{"formula": "rhombohedral LaAlO3", "case": "Sn-for-Al substitution, charge -1, atom: Al with 6 O at 1.79 to 1.94 Å, 3.7 Å from the defect", "xc": "PBEsol ΔSCF on r2SCAN geometries", "remark": "such values missed their lab check, which had only other elements", "binding-energy shift of the Al 2p photoemission peak from its position in the defect-free material [eV]": -0.37}
{"formula": "4H-SiC(0001)/Al2O3 interface structure", "case": "Al atom (bonded to 5 O at 1.82 to 2.01 Å; 1.7 Å from the defect's centre; 1.9 Å into the amorphous Al2O3 from the interface at the C face (000-1) of 4H-SiC) at an O vacancy (charge +2; 2.1 Å into the amorphous Al2O3 from the interface at the C face (000-1) of 4H-SiC) in a stack", "xc": "HSE06 ΔSCF", "remark": "atoms' shifts narrowly missed their lab check; one small model of the interface; includes a wider rearrangement of the stack; the frozen core made Al's shifts 12% off in test molecules", "XPS binding-energy shift of Al 2p from the same atom's defect-free value [eV]": 1.39}
{"formula": "amorphous Al2O3 on monolayer MoS2", "case": "Al atom (bonded to 4 O at 1.71 to 1.86 Å; 1.7 Å from the defect's centre; 1.9 Å into the amorphous Al2O3 from the interface) at an O dangling bond (backed by two Al) (charge -1; 1.6 Å into the amorphous Al2O3 from the interface) in a stack", "xc": "r2SCAN ΔSCF on HSE06+D3(BJ) geometries", "remark": "atoms' shifts narrowly missed their lab check; one small model of the interface; the frozen core made Al's shifts 12% off in test molecules", "XPS binding-energy shift of Al 2p from the same atom's defect-free value [eV]": -1.45}
{"formula": "Al2O3/GaN(0001) interface", "case": "Al atom (bonded to 4 O at 1.73 to 1.82 Å; 4.1 Å from the defect's centre; 4.6 Å into the amorphous Al2O3 from the interface at the Ga face (0001) of GaN) at interstitial H (charge -1; 3.3 Å into the amorphous Al2O3 from the interface at the Ga face (0001) of GaN) in a stack", "xc": "HSE06 ΔSCF", "remark": "atoms' shifts narrowly missed their lab check; one small model of the interface; the glass has partly ordered; includes a wider rearrangement of the stack; the frozen core made Al's shifts 12% off in test molecules", "XPS binding-energy shift of Al 2p from the same atom's defect-free value [eV]": 0.06}
{"formula": "fully strained Al0.25Ga0.75N on (0001) GaN", "case": "Al atom (bonded to 3 N at 1.88 to 1.90 Å; 1.9 Å from the defect's centre; 3.6 Å into the Al0.25Ga0.75N from the interface at the N face (000-1) of GaN) at an N vacancy (charge 0; spin moment 1 μB; 4.1 Å into the Al0.25Ga0.75N from the interface at the N face (000-1) of GaN) in a stack", "xc": "HSE06 ΔSCF", "remark": "atoms' shifts narrowly missed their lab check; one small model of the interface; the alloy is an ordered stand-in; the mean of any spin-split line; includes a move of the unpaired electrons, which photoemission may not show; the frozen core made Al's shifts 12% off in test molecules", "XPS binding-energy shift of Al 2p from the same atom's defect-free value [eV]": 0.02}
{"formula": "α-quartz GeO2", "sg": "P3121, trigonal", "case": "defect pair of an Al-for-Ge substitution and the H interstitial, charge 0, atom: Al with 4 O at 1.71 to 1.89 Å, part of the defect", "xc": "HSE06 ΔSCF on r2SCAN geometries", "remark": "such values missed their lab check, which had only other elements", "Al 2p core-level binding energy shift relative to substitutional Al on the Ge site in charge state -1 [eV]": 1.40}
{"formula": "bilayer of a-Al2O3 on top of a-In3GaZn2O8", "case": "Al atom (bonded to 4 O at 1.71 to 1.84 Å; 2.7 Å from the defect's centre; 0.2 Å into the amorphous In3GaZn2O8 from the interface) at an O vacancy (charge +2; 1.2 Å into the amorphous Al2O3 from the interface) in a stack", "xc": "r2SCAN ΔSCF on HSE06 geometries", "remark": "atoms' shifts narrowly missed their lab check; one small model of the interface; includes a wider rearrangement of the stack; the frozen core made Al's shifts 12% off in test molecules; includes this model's interface dipole", "Al 2p BE shift (reference: mean peak position inside the amorphous Al2O3, defect absent) [eV]": -0.12}
{"formula": "bilayer of a-Al2O3 on top of a-InGaZnO4", "case": "Al atom (bonded to 4 O at 1.76 to 2.19 Å and 1 S at 2.16 Å; bonded to the added S; 3.1 Å into the amorphous Al2O3 from the interface) at an O vacancy with added S (charge 0; 5.3 Å into the amorphous Al2O3 from the interface) in a stack", "xc": "HSE06 ΔSCF", "remark": "atoms' shifts narrowly missed their lab check; one small model of the interface; the frozen core made Al's shifts 12% off in test molecules", "XPS binding-energy shift of Al 2p from the same atom's defect-free value [eV]": -0.30}
{"formula": "Al2O3 on (001)-oriented Si", "case": "Al atom (bonded to 5 O at 1.79 to 2.05 Å; 2.1 Å from the defect's centre; 2.0 Å into the amorphous Al2O3 from the interface) at an O vacancy (charge +2; 2.8 Å into the amorphous Al2O3 from the interface) in a stack", "xc": "HSE06 ΔSCF", "remark": "atoms' shifts narrowly missed their lab check; one small model of the interface; includes a wider rearrangement of the stack; the frozen core made Al's shifts 12% off in test molecules", "Al 2p BE shift (reference: mean peak position inside the amorphous Al2O3, defect absent) [eV]": 1.06}
{"formula": "SiO2 on polar-face Al0.25Ga0.75N", "case": "Al atom (bonded to 1 O at 1.81 Å and 3 N at 1.90 to 1.93 Å; bonded to the added O; 1.3 Å into the Al0.25Ga0.75N from the interface at the N face (000-1) of Al0.25Ga0.75N) at an N dangling bond (backed by two Al and one Ga) with O in place of the N (charge 0; 1.0 Å into the Al0.25Ga0.75N from the interface at the N face (000-1) of Al0.25Ga0.75N) in a stack", "xc": "HSE06 ΔSCF", "remark": "atoms' shifts narrowly missed their lab check; one small model of the interface; the frozen core made Al's shifts 12% off in test molecules", "XPS binding-energy shift of Al 2p from the same atom's defect-free value [eV]": 0.32}
{"formula": "aluminum nitride (AlN)", "case": "defect pair of a Ca-for-Al substitution and the N vacancy, charge +2, atom: Al with 4 N at 1.83 to 2.12 Å and 3 Al at 2.60 to 2.61 Å, 2.7 Å from the defect", "xc": "r2SCAN ΔSCF", "remark": "such values missed their lab check, which had only other elements", "binding-energy shift of the Al 2p photoemission peak from its position in the defect-free material [eV]": 1.37, "initial-state Al 2p binding-energy shift with respect to the pristine crystal [eV]": 1.39, "final-state term of the Al 2p CLS (referenced to the defect-free bulk) [eV]": -0.02}
{"formula": "alpha-Al2O3", "sg": "R-3c", "case": "Cl on O's site next to Ga on Al's site, charge +1, atom: Al with 5 O at 1.77 to 2.04 Å and 1 Cl at 2.25 Å, 2.3 Å from the defect", "xc": "PBEsol ΔSCF on r2SCAN geometries", "remark": "such values missed their lab check, which had only other elements", "binding-energy shift of the Al 2p photoemission peak from its position in the defect-free material [eV]": 0.56}
{"formula": "magnesium oxide (MgO)", "case": "defect pair of an Al-for-Mg substitution and a Ga-for-Mg substitution, charge 0, atom: Al with 6 O at 1.93 to 2.00 Å, part of the defect", "xc": "PBEsol ΔSCF on r2SCAN geometries", "remark": "such values missed their lab check, which had only other elements", "Al 2p core-level binding energy shift relative to substitutional Al on the Mg site in charge state +1 [eV]": -0.46}
{"formula": "non-crystalline Al2O3 on (001)-oriented In2O3 in the bixbyite structure", "case": "Al atom (bonded to 4 O at 1.73 to 1.85 Å; 1.9 Å from the defect's centre; 0.9 Å into the amorphous Al2O3 from the interface) at an O vacancy (charge +2; 0.1 Å into the amorphous Al2O3 from the interface) in a stack", "xc": "HSE06 ΔSCF", "remark": "atoms' shifts narrowly missed their lab check; one small model of the interface; includes a wider rearrangement of the stack; the frozen core made Al's shifts 12% off in test molecules", "XPS binding-energy shift of Al 2p from the same atom's defect-free value [eV]": 0.86}
{"formula": "Al2O3 on (001)-oriented Ge", "case": "Al atom (bonded to 5 O at 1.76 to 2.08 Å; 3.6 Å from the defect's centre; 4.5 Å into the amorphous Al2O3 from the interface) at an O vacancy (charge +2; 3.5 Å into the amorphous Al2O3 from the interface) in a stack", "xc": "r2SCAN ΔSCF on HSE06 geometries", "remark": "atoms' shifts narrowly missed their lab check; one small model of the interface; includes a wider rearrangement of the stack; the frozen core made Al's shifts 12% off in test molecules", "Al 2p BE shift (reference: mean peak position inside the amorphous Al2O3, defect absent) [eV]": 1.10}
{"formula": "zinc-blende AlAs", "sg": "F-43m", "case": "C on As's site next to interstitial H, charge -2, atom: Al with 1 H at 1.79 Å, 1 C at 2.02 Å, 3 As at 2.53 to 2.74 Å and 1 Al at 2.79 Å, 1.8 Å from the defect", "xc": "HSE06 ΔSCF on r2SCAN geometries", "remark": "such values missed their lab check, which had only other elements; one k-point can split like atoms by about 0.3 eV", "binding-energy shift of the Al 2p photoemission peak from its position in the defect-free material [eV]": -0.81}
{"formula": "a-Al2O3 between two W(110) contacts (6.2 extra O/nm²)", "case": "Al atom (bonded to 4 O at 1.83 to 1.92 Å and 1 W at 3.22 Å; 2.0 Å from the defect's centre; 2.8 Å into the amorphous Al2O3 from the electrode's outer plane) at an O vacancy (1.4 Å outside the electrode's outer plane) in a stack", "xc": "PBEsol ΔSCF on r2SCAN geometries", "remark": "atoms' shifts narrowly missed their lab check; one small model of the interface; the stack has a lower, rebuilt form; the shift's zero is unsure by a few tenths of an eV; the frozen core made Al's shifts 12% off in test molecules", "ΔEB(Al 2p) relative to the mean EB 3 to 5.5 Å from the metal in amorphous Al2O3 without the defect [eV]": -0.81, "initial-state Al 2p binding-energy shift with respect to the mean peak position 3–5.5 Å from the metal in amorphous Al2O3 without the defect [eV]": -0.13, "final-state term of ΔEB(Al 2p) relative to the mean EB at 3–5.5 Å from the metal in defect-free amorphous Al2O3 [eV]": -0.68}
{"formula": "bilayer of a-Al2O3 on top of a-InGa3Zn2O8", "case": "Al atom (bonded to 4 O at 1.76 to 2.02 Å and 1 S at 2.26 Å; bonded to the added S; 0.1 Å into the amorphous InGa3Zn2O8 from the interface) at an O vacancy with added S (charge 0; 0.6 Å into the amorphous Al2O3 from the interface) in a stack", "xc": "r2SCAN ΔSCF on HSE06 geometries", "remark": "atoms' shifts narrowly missed their lab check; one small model of the interface; includes a wider rearrangement of the stack; the frozen core made Al's shifts 12% off in test molecules; includes this model's interface dipole", "Al 2p BE shift (reference: mean peak position inside the amorphous Al2O3, defect absent) [eV]": -0.52}
{"formula": "Al2O3 on Al0.25Ga0.75N(0001)", "case": "Al atom (bonded to 4 O at 1.70 to 1.83 Å; 2.5 Å from the defect's centre; 4.5 Å into the amorphous Al2O3 from the interface at the Ga face (0001) of Al0.25Ga0.75N) at interstitial H (charge -1; 3.4 Å into the amorphous Al2O3 from the interface at the Ga face (0001) of Al0.25Ga0.75N) in a stack", "xc": "r2SCAN ΔSCF on HSE06 geometries", "remark": "atoms' shifts narrowly missed their lab check; one small model of the interface; the glass has partly ordered; the frozen core made Al's shifts 12% off in test molecules; includes this model's interface dipole", "ΔEB(Al 2p) with respect to the mean EB inside the Al0.25Ga0.75N without the defect [eV]": 0.47}